DFT results

an isolated pair of neutral Fe and Sb atoms, lowest electronic state found, relative to the separate atoms by scalar-relativistic r²SCAN (remark: not checked against measurements) => interaction energy (1.3 Å apart) 42.71 eV, interaction energy (1.4 Å apart) 27.30 eV, interaction energy (1.5 Å apart) 17.19 eV, interaction energy (1.6 Å apart) 10.29 eV, interaction energy (1.8 Å apart) 2.863 eV, interaction energy (2 Å apart) -0.448 eV
amorphous-phase InGaZnO$_{4}$, Ga atom (bonded to 4 O; 2.25 Å from the defect) at an O vacancy (charge 0; the missing O was bonded to 1 In, 2 Ga and 1 Zn; nearest metals In at 1.6 Å, Zn at 2.0 Å, Ga at 2.3 Å, Ga at 2.5 Å and Ga at 2.8 Å) by LAK on r²SCAN geometries (remark: such values missed their lab check; a learned potential made the glass) => quadrupole coupling C_Q of ⁷¹Ga 39.2 MHz
the gas-phase dissociative ionization e⁻ + SnMe3(O2CH) → SnMe2(O2CH)⁺ + CH3 + 2 e⁻ by r²SCAN-D4//ωB97X-D3(BJ) (remark: not checked against measurements) => thermochemical threshold energy at 0 K 8.90 eV
amorphous gallium zinc oxide with an atomic Ga:Zn ratio of 1:5, Ga atom (neighbours O at 1.80, 1.83 and 1.89 Å; nearest metal Ga at 2.67 Å; 1.67 Å from the defect) with the most spin in its sphere at an O vacancy (charge +1; the missing O was bonded to 2 Ga and 1 Zn; nearest metals Ga at 1.4 Å, Ga at 1.7 Å, Zn at 2.6 Å, Zn at 3.1 Å and Zn at 3.2 Å) by HSE06 on r²SCAN geometries (remark: not checked against measurements; a learned potential made the glass; the structure isn't a minimum in HSE06; this method's Ga and In couplings were 30 to 70% too small in two measured radicals; the isotropic part lacks core polarization; this form is never the stable one in HSE06) => isotropic ⁶⁹Ga hyperfine coupling 831 MHz, principal ⁶⁹Ga hyperfine value (smallest in size) 763 MHz, principal ⁶⁹Ga hyperfine value (middle in size) 765 MHz, principal ⁶⁹Ga hyperfine value (largest in size) 965 MHz
sapphire (aluminium oxide), Zn–H defect pair (Zn$_{\mathrm{Al}}$–H$_{\mathrm{i}}$), charge 0, atom: O with 3 Al at 1.82 to 1.88 Å and 1 Zn at 2.28 Å, 2.3 Å from the defect by DFT (r2SCAN) => Bader charge of O (ground state) -1.64 e, change in the Bader charge of O (from the perfect crystal) 0.04 e
protonolysis reaction SiH(CH$_{3}$)$_{3}$(g) + HI(g) → SiI(CH$_{3}$)$_{3}$(g) + H$_{2}$(g) by transition-state theory with Eckart tunneling on PBE0-D3(BJ)//ωB97X-D3(BJ) (remark: the same calculation in ωB97M-V missed its lab check on rates) => log10 of the rate constant in cm³ molecule⁻¹ s⁻¹ (100 °C, high-pressure limit) -28.0, log10 of the rate constant in cm³ molecule⁻¹ s⁻¹ (200 °C, high-pressure limit) -24.8, log10 of the rate constant in cm³ molecule⁻¹ s⁻¹ (300 °C, high-pressure limit) -22.7, log10 of the rate constant in cm³ molecule⁻¹ s⁻¹ (400 °C, high-pressure limit) -21.2
amorphous indium gallium zinc oxide with an atomic ratio of In:Ga:Zn = 1:1:2, O vacancy holding one H (charge 0; as H on metal; the missing O was bonded to 1 Ga and 2 Zn; nearest metals Ga at 1.8 Å, Zn at 2.1 Å, Zn at 2.7 Å, Zn at 2.8 Å and Zn at 3.7 Å) by HSE06 on r²SCAN geometries (remark: not checked against measurements; a learned potential made the glass; it may ionize in a larger cell; this form is never the stable one in HSE06) => standard deviation of the whole ESR pattern from In, Ga and H hyperfine splittings 19.4 mT, standard deviation of the whole ESR pattern from In, Ga and H hyperfine splittings (without the nucleus that adds most) 15.1 mT, participation ratio of the spin (as a share of a cell of about 160 atoms) 0.050
gaseous GaH3(OMe2)⁻, doublet, in loosely held pieces, anion of: (dimethyl ether)trihydridogallium by ωB97X-D3(BJ) (remark: the ion is at best metastable) => shortest Ga-H distance 1.618 Å, Ga-O distance 4.711 Å
Br-covered Ge(100) at 4.7 Br atoms/nm², starting from the clean p(2×2) buckled-dimer surface, removal of one surface atom as GeBr4(g), surface unit cell of 1.28 nm² by rev-vdW-DF2//r²SCAN+rVV10 (remark: not checked against measurements; an upper bound) => removal energy (at the easiest site found, with any ligands taken from the surface) 3.96 eV
Ne + Ni system (two neutral atoms in free space), lowest-energy state found, with respect to the isolated atoms by scalar-relativistic r²SCAN (remark: not checked against measurements) => interaction energy (1.6 Å apart) 2.148 eV, interaction energy (1.8 Å apart) 0.842 eV, interaction energy (2 Å apart) 0.363 eV, interaction energy (2.2 Å apart) 0.173 eV, interaction energy (2.4 Å apart) 0.087 eV, interaction energy (2.6 Å apart) 0.043 eV
ZrSi2 (space group Cmcm), Al on Zr's site by LAK + defect scattering theory (remark: not checked against measurements) => residual resistivity in the dilute limit (averaged over directions) 42.0 μΩ cm per at.%
H-terminated Ge(110) except at the reaction site, reaction Cl* + H* → HCl(g) (recombinative desorption) at two bonded surface atoms (Ge-Cl and Sn-H), surface cell area 1.36 nm² by rev-vdW-DF2//r²SCAN+rVV10 (remark: r2SCAN+rVV10 missed its lab check on barriers) => activation barrier 1.51 eV, reverse barrier (from the adsorbed products) 0.43 eV